As measured, AlAsO4 (P3121) has a formation enthalpy of -1431.1 kJ/mol, or -2.4721 eV/atom (298.15 K).
Task: estimate the MACE-MPA-0 (machine-learned potential) result for aluminum arsenate (AlAsO₄) (No. 141).
Answer: formation energy -1.9 eV atom⁻¹

Q: What does r²SCAN give for Ba2MgInAl6 (C222)?
A: The formation energy is -0.3 eV atom⁻¹.

Q: What does revTPSS give for Ta₂Nb₃W (No. 65)?
A: The calculated electronic band gap is 0.0 eV.

Q: What does HSE give for FeCo₄Ga₃ (No. 123) (remark: doubtful)?
A: The average volume per atom is 12 Å^3/atom.

Q: What does HSE give for IrPtAl₂ (No. 67) (in the IrCuAl₂ lattice)?
A: The N(E) within ~0.2 eV of EF is 0.328 states/eV per atom.

Q: What does RPA@r2SCAN give for hexagonal zirconium monoxide?
A: The formation energy is -2.9 eV atom⁻¹.

Q: What does MACE-MPA-0 (machine-learned potential) give for BeZnSeTe (No. 160) ([11̄00] axis strained uniaxially by +3%)?
A: The energy relative to the unstrained structure is 5.712 meV per atom and the uniaxial normal stress (compression negative) is 2.626 GPa.

Q: What does HSE give for SrCoSi (No. 129)?
A: The bulk modulus K is 41 GPa.

Task: estimate the PET-OMAD-S (machine-learned potential) result for LiBeP (No. 129) ([001] axis strained uniaxially by -0.75%).
Answer: energy relative to the unstrained structure 0.292 meV per atom and uniaxial normal stress (compression negative) -0.949 GPa

Task: estimate the HISS+SOC result for Cd₂HfO₄ (No. 12).
Answer: calculated electronic band gap 4.1 eV

Measurements on ZnAl2S4 (layered hexagonal) find a band gap of 4.36 eV.
Task: estimate the DD-RSH-CAM result for ZnAl2S4 (P-42m).
Answer: calculated electronic band gap 4.7 eV

Q: What does r²SCAN give for CaAu₂AgZn₂ (No. 164)?
A: The formation energy is -0.4 eV atom⁻¹.